DFT results

r2SCAN+rVV10 gives MgAl2SiN4 (Pmn21) a volume of 10.5 Å³/atom.
derived from r2SCAN, and from the RPA on the lowest face (on RPBE's orbitals, with r2SCAN's relaxation) predicts that HfNi2 (I4/mmm) has a ratio of shear modulus times atomic spacing to surface energy by the RPA of 4.02.
r²SCAN gives CaThRh4 (F-43m) a magnetic moment of 0.00 μB/atom.
the study of a defect (r2SCAN, along one configuration coordinate) predicts that V on Hf's site in Hf2(CN2)N2 (P-3m1) has a width of the defect's emission band at half its height, at 300 K of 0.60 eV and a defect's Huang-Rhys factor of 12.9.
RPBE gives a (011)-oriented YCu2 surface (Imma) an adsorption energy of H by RPBE of -0.581 eV, an adsorption energy of CO by RPBE of -1.20 eV and an adsorption energy of H less that of CO by RPBE of 0.62 eV.
r²SCAN gives the neutral V_Br defect in Sr2AsBr (R-3m) (Br-rich) a formation energy of 4.30 eV.
r²SCAN predicts that a (11-26)-oriented Fe3CoGa surface (R-3m) has a surface energy of 2.33 J/m2.
r²SCAN predicts that a (1-20)-oriented TaSbO4 surface (P-1) has a surface energy of 0.63 J/m2.